HSE06+D3 gives ordered InSb0.125As0.875 (F-43m) a magnetic moment per atom of 0.0 Bohr magnetons per atom.